Calculated properties

| formula | symmetry | method | result |
|---|---|---|---|
| Cs2PbO2 | P-1 | r²SCAN+rVV10 | volume 27.8 Å³/atom |
| Ni3Ca(10-11) surface | R-3m | r²SCAN+rVV10 | work function 2.96 eV |